Computed values

* CH3N(C)CHCHN(CH2)CH2 on Ni-terminated δ-Ni2Si(100), axes b < a < c: rev-vdW-DF2 shortest bond from adsorbate C to surface Ni 1.88 Å, shortest bond from adsorbate C to surface Si 2.07 Å, longest C-N bond length within the adsorbate 1.46 Å, C-C bond length within the adsorbate 1.43 Å
* Al/Ni-terminated NiAl(110) with adsorbed CH3CH2CH2CH: rev-vdW-DF2 shortest bond from adsorbate C to surface Ni 2.01 Å, shortest bond from adsorbate C to surface Al 2.02 Å, shortest bond from adsorbate H to surface Ni 1.78 Å, C-H bond length within the adsorbate 1.15 Å, longest C-C bond length within the adsorbate 1.54 Å
* CH3C(CH3)O adsorbed on Ni(111): rev-vdW-DF2 shortest bond from adsorbate C to surface Ni 1.99 Å, shortest bond from adsorbate O to surface Ni 1.98 Å, C-C bond length within the adsorbate 1.51 Å, C-O bond length within the adsorbate 1.38 Å
* aniline adsorbed on bare NiSi(010), in the setting Pnma, whose b is the shortest axis, coverage 0.89 per nm², intact: r²SCAN+rVV10 (remark: the thin slab distorts; the surface is metastable, as it has a lower form) shortest bond from adsorbate C to surface Ni 2.11 Å, shortest bond from adsorbate C to surface Si 2.01 Å, largest change in C-C bond length on adsorption 0.154 Å, largest change in C-N bond length on adsorption -0.055 Å, largest change in C-H bond length on adsorption 0.014 Å